Computed values

r2SCAN gives Y6Ni2Sb (Immm, no. 71) a mean atomic volume of 25.9 Å3/atom.